According to r2SCAN+rVV10, an orthorhombic (Pca2_1) Hf0.5Zr0.5O2(001) ferroelectric capacitor with Mo(110) electrodes at zero bias (8 cation planes thick, ordered alloy, bcc Mo strained to fit the film, abrupt single-domain model, polarization counted from cubic fluorite, polarized from bottom to top, with one O vacancy between cation planes 3 and 4 from the bottom, on a site that is fourfold in the bulk, one per 79 Å², neutral cell, planes counted from the interface that the polarization points away from) (remark: not checked against measurements) has an average cation charge from Bader analysis in cation layer 7 of 2.66 e and an average cation charge from Bader analysis in cation layer 8 of 2.27 e. According to r2SCAN+rVV10, a shorted capacitor of wurtzite Al0.67Sc0.33N (0001) between Pt(111) electrodes (8 cation planes thick, ordered alloy with zigzag chains of the rarer cation, fcc Pt strained to fit the film, abrupt single-domain model, with 1/3 N added for each outermost cation at its top interface, polarized toward the top interface, planes counted from the interface that the polarization points away from) (remark: not checked against measurements) has an average cation charge from Bader analysis in cation layer 7 of 2.23 e and an average cation charge from Bader analysis in cation layer 8 of 2.20 e. At the r2SCAN+rVV10 level, a short-circuited TiN(111)/Hf0.5Zr0.5O2(001)/TiN(111) capacitor with a polar Pca2_1 film and Ti-terminated electrodes (8 cation planes thick, ordered alloy, rock-salt TiN strained to fit the film, abrupt single-domain model, polarization counted from cubic fluorite, polarized from bottom to top, with one O vacancy between cation planes 7 and 8 from the bottom, on a site that is threefold in the bulk, one per 79 Å², neutral cell, planes counted from the interface that the polarization points away from) (remark: not checked against measurements; the film became distorted at an interface) shows an average cation charge from Bader analysis in cation layer 7 of 2.44 e and an average cation charge from Bader analysis in cation layer 8 of 1.79 e. At the r2SCAN+rVV10 level, a shorted capacitor of tetragonal (P4mm) PbTiO3 (001) between Pt(001) electrodes (17 cation planes thick, ending in PbO, fcc Pt strained to fit the film, abrupt single-domain model, with Sr in place of all the outermost cations at its top interface, polarized away from the top interface, planes counted from the interface that the polarization points away from) (remark: not checked against measurements) shows an average cation charge from Bader analysis in cation layer 7 of 1.43 e, an average cation charge from Bader analysis in cation layer 8 of 2.29 e, an average cation charge from Bader analysis in cation layer 9 of 1.43 e, an average cation charge from Bader analysis in cation layer 10 of 2.29 e, an average cation charge from Bader analysis in cation layer 11 of 1.43 e and an average cation charge from Bader analysis in cation layer 12 of 2.29 e. At the r2SCAN+rVV10 level, the short-circuited Pt/PbZr0.5Ti0.5O3/Pt heterostructure (tetragonal P4mm film, all layers (001)-oriented) (17 cation planes thick, ending in (Zr,Ti)O2, ordered alloy, fcc Pt strained to fit the film, abrupt single-domain model, planes counted from the interface that the polarization points away from) (remark: not checked against measurements) shows an average cation charge from Bader analysis in cation layer 7 of 2.46 e, an average cation charge from Bader analysis in cation layer 8 of 1.40 e, an average cation charge from Bader analysis in cation layer 9 of 2.46 e, an average cation charge from Bader analysis in cation layer 10 of 1.40 e, an average cation charge from Bader analysis in cation layer 11 of 2.46 e and an average cation charge from Bader analysis in cation layer 12 of 1.40 e.